| crystal | method | TS C···N distance (bond cleavage) [Å] | magnitude of the TS imaginary frequency with the slab atoms held fixed [1/cm] | net adsorbate charge at the transition state from Bader analysis [e] | ZPE(TS) − ZPE(reactant state) [eV] |
|---|---|---|---|---|---|
| CNH2* → NH2* + C* on Al/Ru-terminated RuAl(110) | rev-vdW-DF2 | 2.07 | 347 | -1.10 | -0.07 |